{"compound": "Hf2ZrSnS8", "space_group": "C2/m", "method": "BEEF-vdW", "directional harmonic mean hole mass ⟨1/m_h*⟩⁻¹ [mₑ]": 0.851}
{"compound": "Ta2RuFe3", "space_group": "P63/mmc", "method": "MACE-MPA-0 (machine-learned potential)", "stiffness matrix element C44 [GPa]": 53.38, "ν_H": 0.354, "polycrystalline longitudinal sound velocity [km/s]": 4.806, "transverse elastic wave velocity in the polycrystal [km/s]": 2.286, "elastic Debye temperature θ_D [K]": 319.3}
{"compound": "ZrCu2In", "space_group": "Fm-3m", "method": "MACE-MPA-0 (machine-learned potential)", "formation enthalpy [eV per atom]": -0.24}
{"compound": "K4IBrCl2F4", "space_group": "Amm2", "method": "r²SCAN", "directional harmonic mean hole mass ⟨1/m_h*⟩⁻¹ [mₑ]": 1.626, "enthalpy of mixing ΔH_mix from the I4mm end members K2BrClF2 and K2IClF2 [meV per atom]": -1.933}
{"compound": "IrCo2Cu2Al5", "space_group": "C2/m", "system": "(010) surface, 4.0 Å film", "method": "r²SCAN", "average DOS within approximately ±0.2 eV of the Fermi level [states/eV per atom]": 0.540}
{"compound": "Ti2WRu", "space_group": "P4/mmm", "system": "(110) slab, 8.7 Å thin film", "method": "r²SCAN+SOC", "average DOS within approximately ±0.2 eV of the Fermi level [states/eV per atom]": 1.165}
{"compound": "CoCr2O4", "space_group": "I41/amd", "method": "r²SCAN", "max. atomic spin moment m_s [Bohr magnetons]": 2.846}
{"compound": "KH2CoPO5", "space_group": "Pmn21", "method": "PBEsol+U", "max. atomic spin moment m_s [Bohr magnetons]": 2.728}
{"compound": "NiSnSb", "space_group": "R-3m", "system": "(0001) slab, 7.0 Å thin film", "method": "r²SCAN", "workfunction [eV]": 4.42}
{"compound": "Sn2Ge7Si3", "space_group": "Cm", "system": "Al substituting for Si (next to 2 Ge and 2 Si), 16.7% Al", "method": "HSE", "calculated energy gap between occupied and unoccupied states [eV]": 0.000}
{"compound": "MoSi2-type Au2Al", "system": "aluminum-site copper, on 1 of 9 sublattice sites", "method": "r²SCAN", "remark": "doubtful", "lattice parameter c [Å]": 9.040}
{"compound": "MgPbSn4Se6", "space_group": "P2/m", "system": "neutral O interstitial, 24-atom cell", "method": "HSE", "calculated energy gap between occupied and unoccupied states [eV]": 0.075}
{"compound": "Mo2Ru3Si3Ge2", "space_group": "P2/m", "system": "neutral ruthenium monovacancy (next to 2 Ge, 2 Mo, 4 Ru and 6 Si), supercell of 30 atoms", "method": "r²SCAN", "average DOS within approximately ±0.4 eV of the Fermi level [states/eV per atom]": 0.546}
{"compound": "TiMo3Se8", "space_group": "Pmm2", "method": "LDA", "average DOS within approximately ±0.4 eV of the Fermi level [states/eV per atom]": 0.383}
{"compound": "Pb3Sn2S3TeSe", "space_group": "Cm", "method": "GGA-PBEsol", "average nearest-neighbor distance around Se (CN = 6) [Å]": 3.033, "average nearest-neighbor distance around Te (CN = 6) [Å]": 3.122}
{"compound": "ZrTi2N4", "space_group": "Cmcm", "system": "nitrogen-site selenium (next to 2 Ti and 2 Zr), on 1 of 24 sublattice sites", "method": "GGA-PBEsol", "energy of substitution [eV]": 2.18}
{"compound": "CrMoFe", "space_group": "Cmmm", "method": "SCAN+rVV10", "remark": "doubtful", "total magnetic moment per atom [μB per atom]": 0.62}
{"compound": "MgAuZn2", "space_group": "I4/mmm", "system": "zinc-site cadmium, on 1 of 16 sublattice sites", "method": "r²SCAN", "remark": "doubtful", "average DOS within approximately ±0.4 eV of the Fermi level [states/eV per atom]": 0.227}
{"compound": "TiRh5Zn2", "space_group": "I4/mmm", "method": "BEEF-vdW", "calculated E_gap [eV]": 0.00}
{"compound": "ZrGeO4", "space_group": "C2/c", "system": "Ta substituting for Zr, 1 in 4", "method": "LDA", "net spin magnetic moment per cell [Bohr magnetons]": 0.997, "max. atomic spin moment m_s [Bohr magnetons]": 0.379}
{"compound": "Hf3Ge2", "space_group": "P4/mbm", "method": "SOGGA", "average DOS within approximately ±0.4 eV of the Fermi level [states/eV per atom]": 0.644}
{"compound": "Ga5Al3N5P3", "space_group": "P3m1", "method": "r²SCAN", "average DOS within approximately ±0.4 eV of the Fermi level [states/eV per atom]": 0.049}
{"compound": "YRuSb2", "space_group": "P4/nmm", "system": "(101) slab, 11.8 Å thin film", "method": "HSE", "workfunction [eV]": 4.43}
{"compound": "Co5Ag3", "space_group": "P3m1", "system": "silver-site gold (site 2 of 3), 16.7% Au substitution", "method": "HSE12", "remark": "doubtful: the run may have ended in a false, metastable or unconverged electronic or spin state", "average DOS within approximately ±0.4 eV of the Fermi level [states/eV per atom]": 0.265, "near-E_F spin polarization [%]": -19.50, "net spin magnetic moment per cell [Bohr magnetons]": 21.21, "max. atomic spin moment m_s [Bohr magnetons]": 2.373}